DFT results

1. Mn(NO₃)₂ (Pa3̄, cubic), neutral oxygen vacancy defect: r2SCAN+U total magnetic moment difference (cell with one vacancy minus perfect cell) 0.00 μ_B
2. Y₆C₂N (C2/m, monoclinic), (401̄) surface plane: r2SCAN WF 3.2 eV
3. Ba4As3 (I-43d), (310) surface: r2SCAN+rVV10 surface energy per unit area 0.6 J m⁻²
4. Co₁₀AlB₃ (Fm3̄m, cubic): r2SCAN net spin moment 0.9 Bohr magnetons per atom